Calculated properties

Calculations on InHf$_{2}$O (P6$_{3}$/mmc) with HSE yield a computed bandgap of 0.00 eV.
Calculations on BiInCs$_{2}$Br$_{6}$ (Fm$\bar{3}$m) (ε$_{biax}$ = +1% in the (001) plane) with B3LYP yield a computed lowest direct band-gap energy E$_{dir}$ of 1.930 eV.
Calculations on Co4NiCu3 (R-3m) with GGA-PBEsol yield a N(E) within ~0.2 eV of E$_{F}$ of 1.046 states/eV per atom, a DOS spin polarization near E$_{F}$ of -70.78 % and a highest spin moment of any atom of 1.651 μB.
With GGA-PBEsol, we obtain for NiIrCoTa (Pmmm) a m$_{L}$ (most magnetic element) of 0.042 μB, a polycrystalline shear modulus in the Voigt-Reuss-Hill approximation of 148.0 GPa, a Young's modulus E in the Hill approximation of 378.2 GPa, a Voigt-Reuss-Hill Poisson ratio ν$_{VRH}$ of 0.278, an aggregate compressional wave velocity V$_{P}$ of 5.502 km/s and a transverse wave speed c$_{T}$ in a polycrystalline solid of 3.051 km/s.
With r²SCAN, we obtain for Ir$_{2}$Au$_{3}$PtFe$_{2}$ (Pmmm) ((010)-plane biaxial strain: +1.6%, cell clamped out of plane) a N(E) within ~0.2 eV of E$_{F}$ of 0.691 states/eV per atom, a DOS spin polarization near E$_{F}$ of -48.93 % and a highest spin moment of any atom of 3.469 μB.
With GGA-PBEsol, we obtain for AgGaSnSe4 (Imma) a polycrystalline shear modulus in the Voigt-Reuss-Hill approximation of 17.65 GPa, a Young's modulus E in the Hill approximation of 48.52 GPa, a Voigt-Reuss-Hill Poisson ratio ν$_{VRH}$ of 0.374, an aggregate compressional wave velocity V$_{P}$ of 3.807 km/s, a transverse wave speed c$_{T}$ in a polycrystalline solid of 1.706 km/s and a Debye temperature from elastic constants of 198.8 K.
With r²SCAN+rVV10, we obtain for SnMoHf$_{2}$Te$_{6}$S$_{2}$ (P2/m) an E$_{f}$ of -0.69 eV atom⁻¹.
Calculations on La2NiGa10 (I4/mmm) with PBEsol+DMFT yield a largest lasting magnetic moment of any d shell in the paramagnetic regime of 0.061 μB, a maximum instantaneous local moment of a d shell of 0.985 μB and a quasiparticle mass enhancement 1/Z of 1.040.
With N12, we obtain for Sr2AgBi (P4/mmm) (started as P4/mmm (form 1)) a lowest zone-centre optic mode frequency (negative when imaginary) of 64.17 1/cm.
With MACE-MPA-0 (machine-learned potential), we obtain for Ta2Co3Al3 (P4mm) a C$_{44}$ of 107.1 GPa, a Voigt-Reuss-Hill Poisson ratio ν$_{VRH}$ of 0.283, an aggregate compressional wave velocity V$_{P}$ of 5.410 km/s, a transverse wave speed c$_{T}$ in a polycrystalline solid of 2.975 km/s and a Debye temperature from elastic constants of 410.7 K.
With r²SCAN, we obtain for In$_{5}$GaAs$_{3}$Sb$_{3}$ (Pmm2) (ε_[100] = +3.6%, uniaxial) (remark: doubtful: the gap is so narrow that the bands may be crossed or inverted) a computed lowest direct band-gap energy E$_{dir}$ of 0.107 eV.
Measurements on Li (bcc, Im-3m) find a band gap of 0 eV (a metal, no gap). With GGA-PBEsol, we obtain for hcp Li (P63/mmc) a computed bandgap of 0.00 eV.